{"compound": "Ti₄Mn₅NiGe₂", "space_group": "Amm2", "method": "r2SCAN", "V/N [A^3/atom]": 14.2}
{"compound": "TaCN₃", "space_group": "Pnma", "method": "r2SCAN+rVV10", "formation energy per atom [eV per atom]": -0.67}
{"compound": "NiPd2Cu", "space_group": "P4/mmm", "system": "(212) surface", "method": "PBEsol", "surface formation energy [J m-2]": 1.98}
{"compound": "MoSi₂N₄", "space_group": "R3m", "method": "r2SCAN+rVV10", "crystallographic density D_x [g/cc]": 4.81, "energy above the convex hull of competing phases [meV/atom]": -57, "energy of cohesion [eV per atom]": 6.13}